DFT results

wurtzite-type AlN with magnesium substituted on 8.33% and titanium on 8.33% of the cation sites ((0001) film, 0% biaxial strain, one Al₄₀Mg₄Ti₄N₄₈ SQS, lowest-barrier unconstrained switching path found, 48 f.u.) was studied in DFT-r2SCAN (remark: not checked against measurements), where its barrier height for polarization switching equals 76.4 meV per formula unit. The complex formed by a native O interstitial and substitutional Ge on the Si site (Oᵢ–Ge_Si) in alpha-quartz silica [P3₂21] (charge -1, spin 1/2, about C1 symmetry, nucleus: Si with 5 O at 1.64 to 1.79 Å, 1.7 Å from the atom with the most spin) was studied in DD-PBE0 on HSE06 geometries (remark: the isotropic part lacks core polarization), where its ²⁹Si isotropic hyperfine coupling constant equals 59.9 MHz and its anisotropic part b of the silicon-29 hyperfine interaction (where A∥ = a + 2b) equals -1.72 MHz. An In atom (bonded to 6 O at 2.10 to 2.22 Å) in amorphous In-Ga-Zn-O (In:Ga:Zn = 1:2:1) (sample 3, generated by quenching, no defect introduced) was studied in LAK on r2SCAN geometries (remark: such values missed their lab check, which had only other elements; a learned potential made the glass), where its ¹¹⁵In quadrupole coupling C_Q (eQV_zz/h) equals -153 MHz. gaseous Sn(dmamp) (name: (1-dimethylamino-2-methyl-2-propoxo)tin) was studied in PBE0-D3(BJ)//ωB97X-D3(BJ) (remark: not checked against measurements), where its IP_vert equals 5.46 eV, its adiabatic ionisation potential (AIP) equals 5.34 eV, its adiabatic electron affinity (rearranged anion) equals 0.47 eV and its VDE (rearranged anion) equals 1.14 eV. the Ag_Co substitutional defect at the Σ11 (113) symmetric [11̄0]-tilt grain boundary in fluorite CoSi₂ (replacing Co at the most open boundary site, coverage of one solute atom per 0.94 nm²) was studied in DFT-r2SCAN (remark: not checked against measurements), where its energy of the segregated solute minus that of the solute on a substitutional site in bulk CoSi₂ equals -0.72 eV. the reaction RuF* + H* → Ru* + HF* on Ru/Si-terminated CsCl-type RuSi(110) was studied in harmonic transition-state theory on RPBE//rev-vdW-DF2 (remark: the saddle is only one stage's, and another may be higher; DFT didn't follow the whole path), where its log10 k_fwd (s⁻¹ per site, unit coverages) at 200 °C equals 5.0, its log10 k_fwd (s⁻¹ per site, unit coverages) at 300 °C equals 6.7, its log10 k_fwd (s⁻¹ per site, unit coverages) at 400 °C equals 7.8 and its log10 of the site-normalized backward rate constant in s⁻¹ at unit coverages, 300 °C equals 12.8. Ta(NH)Cl₃* → TaNCl₃* + H* on the N-terminated ε-TaN(101̄1) surface was studied in rev-vdW-DF2 (remark: this method puts whole depositions too far uphill), where its reaction energy with each species adsorbed separately equals -0.98 eV. Within r2SCAN+rVV10 on rescaled rev-vdW-DF2 geometries, a layer of atomic F on the Al-terminated θ-CuAl2(001) surface (9.6 at./nm² of F) (remark: the same calculation in rev-vdW-DF2 missed its lab check on pure metals; the layer reconstructs the surface, and other reconstructions may be lower) is found to have a mean adsorption energy per F atom (F taken from gaseous HF minus ½ H2, negative if exothermic) of -2.05 eV. wurtzite-type GaN with magnesium substituted on 16.7% and titanium on 16.7% of the cation sites (zero stress, single Ga₃₂Mg₈Ti₈N₄₈ SQS, monodomain state) was studied in DFT-HSE06 (remark: not checked against measurements), where its elastic stiffness coefficient c11 (Voigt notation) equals 308 GPa, its elastic stiffness coefficient c12 (Voigt notation) equals 131 GPa, its elastic stiffness coefficient c13 (Voigt notation) equals 108 GPa, its elastic stiffness coefficient c33 (Voigt notation) equals 292 GPa and its elastic stiffness coefficient c44 (Voigt notation) equals 84 GPa. The etch step (*Ge)(*GeH)2GeH + H2O(g) + H2O(g) → (*Ge)(*GeH)GeH(OH) + *GeH2 + H2O(g) (H2O breaking the Ge-Ge chain bond, with a second H2O as the proton's relay) on Ge(110), with one H on each top Ge atom (1.36 nm² cell) was studied in r2SCAN+rVV10, where its Ge-O distance at the transition state (a bond that the reaction forms) equals 1.88 Å, its O-H distance at the transition state (a bond that the reaction forms) equals 1.09 Å, its Ge-H distance at the transition state (a bond that the reaction forms) equals 1.95 Å, its O-H distance at the transition state (a bond that the reaction breaks, shorter of two) equals 1.14 Å, its O-H distance at the transition state (a bond that the reaction breaks, longer of two) equals 1.39 Å and its TS bond distance of the Ge–Ge bond cleaved in the reaction equals 3.71 Å. Within r2SCAN+rVV10, one strontium atom on a free-standing, defect-free graphene sheet (adsorbed state, relaxed) is found to have a Bader charge of Sr of 0.89 e and a shortest Sr–C distance d_min of 2.88 Å. the gas-phase dissociation GeEt3Cl → GeEt2Cl + C2H5 was studied in ωB97M-V//ωB97X-D3(BJ) (remark: not checked against measurements), where its D_0 equals 3.24 eV. Within LAK on r2SCAN geometries, an O atom (bonded to 2 In and 1 Ga at 1.90 to 2.20 Å) in amorphous InGaZnO4 of low density (4.75 g/cm³) (defect-free, quenched sample 8) (remark: such values missed their lab check; a learned potential made the glass) is found to have a C_Q (e²qQ/h) of ¹⁷O of 4.89 MHz. Within r2SCAN+rVV10//rev-vdW-DF2, the elementary step Rh(cyclo[CCHCHCHCH])(COD)* → Rh(COD)* + cyclo[CCHCHCHCH]* over Rh(211) (cod: 1,5-cyclooctadiene) (remark: the same calculation in rev-vdW-DF2 missed its lab check; no saddle, and the path may rise further; the slab's lower magnetic state isn't used) is found to have an energy barrier of the proposed pathway from the adsorbed reactant of 0.55 eV. Rh_5 cluster adsorbed on Cu(100) (adsorbed without reacting with the surface) was studied in DFT-PBEsol (remark: the same calculation in r2SCAN+rVV10 missed its lab check), where its energy of the heaped or upright form less the flat-lying form equals 0.56 eV. N_O in amorphous In-Zn oxide (In:Zn = 5:1) (O site, d(Zn–O) = 1.86, 1.98 Å and d(In–O) = 2.04 Å in the defect-free cell) was studied in DFT-HSE06 (remark: a learned potential made the glass; not checked against measurements, and a related check on crystals missed; one site in one model), where its E(1+/1−) - E_VBM equals 1.92 eV. A Zn atom (neighbours O at 1.93, 2.08, 2.12 and 2.12 Å; H at 1.78 Å; nearest metal In at 3.08 Å; 1.78 Å from the defect) at an O vacancy holding two H (charge 0; as two H on metals; the missing O was bonded to 2 In and 2 Zn; nearest metals Zn at 1.9 Å, In at 2.2 Å, Zn at 2.5 Å, In at 2.5 Å and Zn at 3.0 Å) in amorphous In-Ga-Zn-O (In:Ga:Zn = 3:1:1) was studied in LAK ΔSCF on r2SCAN geometries (remark: not checked against measurements; a learned potential made the glass), where its core-electron binding energy shift ΔCEBE of Zn 2p from the Zn mean in the defect-free film equals 0.53 eV. Within B2GP-PLYP-D3(BJ)//ωB97X-D3(BJ), gaseous RuOCl2⁺ (doublet, cation of: dichlorooxoruthenium) (remark: spin-contaminated) is found to have an electronic energy of the S = 3/2 state relative to the S = 1/2 state of 0.08 eV. Cu in an interstitial position (Cuᵢ) in cubic gallium arsenide was studied in r2SCAN with HSE06 band edges + a hydrogenic model with r2SCAN's band mass (remark: a lower state may be missing; spin-orbit coupling matters here, and is left out; less sure for a partly filled d or f shell), where its E(1+/0) - E_VBM equals 1.35 eV and its E_CBM - E(1+/0) equals 0.01 eV. Measurements on GaAs (F-43m) find a defect level below the conduction band of 0.07 eV (for Cu, interstitial, single donor) and a defect level below the conduction band of 0.07 eV (for Cu, single donor, interstitial). polar orthorhombic (Pca21) ZrO2 with N on 1.56% of the anion sites and F on 1.56% of the anion sites (fully relaxed Zr₃₂O₆₂NF supercell, single-domain, x_1 along the long axis and x_3 along P, with P referenced to fluorite) was studied in DFT (LDA) (remark: not checked against measurements), where its elastic stiffness coefficient c11 (Voigt notation) equals 404 GPa, its elastic stiffness coefficient c22 (Voigt notation) equals 394 GPa, its elastic stiffness coefficient c33 (Voigt notation) equals 380 GPa, its elastic stiffness coefficient c23 (Voigt notation) equals 136 GPa, its elastic stiffness coefficient c13 (Voigt notation) equals 129 GPa and its elastic stiffness coefficient c12 (Voigt notation) equals 166 GPa. the reaction SiN(CH3)2* → N(CH3)2* + Si* on Si-terminated tetragonal MoSi2(112) was studied in harmonic transition-state theory on rev-vdW-DF2 (remark: this method missed its lab check on barriers; no saddle, as the path falls straight to the products), where its log10 of the site-normalized backward rate constant in s⁻¹ at unit coverages, 300 °C equals 7.8. Within DFT-r2SCAN, tetragonal (P42/nmc) ZrO2 with La on 6.25% of the cation sites and W on 3.12% of the cation sites (stress-free, one quasi-random Zr29La2WO64 cell) (remark: not checked against measurements) is found to have a mean high-frequency relative permittivity of 5.06. Substitutional Ta on the Ga site (Ta_Ga) in zinc-blende gallium phosphide (neutral charge state, spin magnetic moment 2 μB) was studied in DFT-r2SCAN, where its isotropic on-site force constant of Ta equals 17.7 eV/Å². Within optB88-vdW//rev-vdW-DF2, CH₂C(C)C on Ni(111) (remark: the same calculation in rev-vdW-DF2 missed its lab check) is found to have a formation energy referenced to gas-phase CH₄ and H₂ of 5.84 eV.